DFT results

With DFT (r2SCAN), we obtain for O substituting for N (site 1 of 2) in Zr4N3 in P-1 (1 in 12) a substitutional energy of -1.47 eV.
With SOGGA, we obtain for a neutral missing Bi atom in CaRuBi2O8 in P2/m, no. 10 (24-atom cell, from the pure elements) a formation enthalpy of 5.63 eV.
Calculations on ordered HgS0.4Te0.6 in I-4m2, no. 119 with Stillinger-Weber (force field) yield a V/N of 30.0 Å³ per atom.
Calculations on Ca4Ga2Al in R-3m, no. 166 with DFT-PBEsol yield a DOS near E_F (about ±0.2 eV) of 0.555 states/eV per atom.
With HISS, we obtain for a neutral Y vacancy in NaYTl2Cl6 in R-3 (40-atom cell) a theoretical largest spacing between adjacent energy levels near the Fermi level of 2.576 eV, a theoretical energy gap between occupied and unoccupied states of 1.638 eV, a net spin magnetisation per cell of 1 μ_B and a maximum site-projected spin moment of 0.301 μ_B.
Calculations on the (010) surface plane of CoCu4Al5 in C2/m, no. 12 (6.0 Å film) with HISS yield a DOS near E_F (about ±0.2 eV) of 0.322 states/eV per atom.
Calculations on a Ti atom occupying an Y lattice site in Y2Fe3Si in P63/mmc, no. 194 (1 in 12) with DFT-PBEsol (remark: doubtful) yield a DOS near E_F (about ±0.4 eV) of 0.843 states/eV per atom, a spin polarization near the Fermi level of -18.66 %, a net spin magnetisation per cell of 23.76 μ_B and a maximum site-projected spin moment of 1.621 μ_B.
With DFT (r2SCAN), we obtain for IrNi3 in P4/mmm, no. 123 a length of lattice vector a of 2.589 angstrom and a c of 6.967 angstrom.
With EAM (force field), we obtain for TaPtNiCu in I-4m2 (remark: without LO-TO splitting) a highest phonon wavenumber at q = 0 (without LO–TO splitting) of 231 cm^-1.
Calculations on the (110) surface of TiVMoCo in F-43m (6.3 Å film) with HISS yield a DOS near E_F (about ±0.2 eV) of 0.536 states/eV per atom.
Calculations on a Hf atom occupying a Sc lattice site in ScTaAl4 in F-43m, no. 216 (1 in 4) with hybrid DFT (HSE06) yield a DOS near E_F (about ±0.4 eV) of 0.233 states/eV per atom.
With mBEEF, we obtain for the (100) surface of La2Ni2Ga in P4/mbm (7.2 Å film) a DOS near E_F (about ±0.2 eV) of 0.676 states/eV per atom.